4H-SiC, complex formed by B at the Si position and a vacancy on the C sublattice, 4H, charge state 0, S = 1/2, hexagonal C and quasi-cubic Si sites, approximately Cs symmetry / DD-PBE0 on HSE06 geometries / net spin on all the B atoms: 0.00 electrons / net spin on all the C atoms: 0.26 electrons / net spin on all the Si atoms: 0.73 electrons
hexagonal BN, boron–nitrogen divacancy, spin-1/2 center in the -1 charge state, approximate point group C2v, lattice fixed to experiment / HSE06 / net spin on all the B atoms: 0.02 electrons / net spin on all the N atoms: 0.99 electrons
diamond cubic Si, complex formed by B on a lattice site and Pt on a lattice site, S = 1/2 center, net charge 0, symmetry ~C3v / DD-PBE0 on HSE06 geometries / net spin on all the B atoms: 0.23 electrons / net spin on all the Pt atoms: 0.13 electrons / net spin on all the Si atoms: 0.64 electrons
alpha-quartz SiO$_{2}$ (P3$_{2}$21, No. 154), interstitial B, q = +2, S = 1/2, approximately C1 symmetry / PBEsol on HSE06 geometries (remark: this charge is never the stable one) / net spin on all the B atoms: 0.70 electrons / net spin on all the O atoms: 0.26 electrons / net spin on all the Si atoms: 0.04 electrons
β-Si$_{3}$N$_{4}$ (P6$_{3}$/m, No. 176), complex formed by B at the Si position and B at the Si position, spin-1/2 center with charge -1, near-Cs symmetry / DD-PBE0 on HSE06 geometries / net spin on all the B atoms: -0.02 electrons / net spin on all the N atoms: 1.02 electrons / net spin on all the Si atoms: 0.01 electrons